First-principles data

Compound; Space group; Case; Theory; Remark; Result
tetragonal PbTiO3; P4mm; Ni on Pb's site; r²SCAN with HSE06 band edges + a polaron self-interaction correction; "less sure for a partly filled d or f shell; the host's gap is unsure; this method missed its lab check"; "(0/1+) charge transition level above the VBM 0.99 eV; (0/1+) charge transition level below the CBM 2.06 eV"
HfSiO4 (hafnium(IV) silicate); I4_1/amd; ruthenium-on-hafnium substitution (RuHf); DD-RSH-CAM; less sure for a partly filled d or f shell; "(1+/2+) charge transition level above the VBM 0.73 eV; (1+/2+) charge transition level below the CBM 8.14 eV; (0/1+) charge transition level above the VBM 2.02 eV; (0/1+) charge transition level below the CBM 6.85 eV; (1-/0) charge transition level above the VBM 2.99 eV; (1-/0) charge transition level below the CBM 5.87 eV"
N on O's site in amorphous Ga-Zn oxide (Ga:Zn = 2:1); -; at an O site originally bonded to Ga at 1.89 Å, Ga at 1.93 Å, Ga at 1.96 Å; HSE; "a learned potential made the glass; not checked against measurements, and a related check on crystals missed; one site in one model; includes a lasting rearrangement of the glass"; (1-/1+) charge transition level above the VBM 1.26 eV
zinc-blende gallium monoarsenide; F-43m; gold-on-gallium substitution (AuGa); r²SCAN with HSE06 band edges; "spin-orbit coupling matters here, and is left out; less sure for a partly filled d or f shell"; "(2-/1-) charge transition level above the VBM 0.88 eV; (2-/1-) charge transition level below the CBM 0.48 eV"
w-aluminium nitride; -; iridium-on-aluminum substitution (IrAl), lowest formation energy configuration for each q; r²SCAN; not checked against measurements; "(1+/2+) charge transition level above the VBM 1.14 eV; rate of change with pressure of E_T − E_V for the (+2/+1) level -2 meV/GPa; shift per unit pressure of the (+2/+1) trap depth measured from the conduction band edge, E_C − E_T 44 meV/GPa"
diamond cubic elemental silicon; -; defect pair of a fluorine interstitial defect and a lattice vacancy (F_i–V_Si), N↑ − N↓ equivalent to 1 μB at q = 0 and 2 μB at q = -1; r²SCAN; "the spin is unsure; this method missed its lab check"; "(1-/0) charge transition level above the VBM 0.68 eV; (1-/0) charge transition level below the CBM 0.09 eV"
ScAl7N8; Cm; tin-on-aluminum substitution (SnAl), ordered alloy, Wyckoff position 2a, coordinated by 4 N at an average distance of 1.91 Å; G0W0@r²SCAN + r²SCAN relaxation energies; "a charge may not be stable; the host's gap may be too narrow; not converged with the cell's size; not checked against measurements"; "(0/1+) charge transition level above the VBM 4.46 eV; (1-/0) charge transition level above the VBM 4.36 eV; (2-/1-) charge transition level above the VBM 5.58 eV"
InGaZnO4 (indium gallium zinc oxide); P2/m; oxygen–gallium divacancy (VO–VGa), with an ordered cation distribution, O site with local environment 2 Ga + 2 Zn, mean neighbour distance 2.03 Å, net spin moment 1 μB when the charge is +2 and 2 μB when it is +1, in a metastable geometry when it is +1; HSE; "one charge is never the lowest (negative U); one charge would lose its carrier to a band"; "(1+/2+) charge transition level above the VBM 3.03 eV; (1+/2+) charge transition level below the CBM -0.01 eV"